At the r²SCAN level, CdCo$_3$N (Pm$\bar{3}$m) (no spin) shows a computed electronic band gap of 0.00 eV.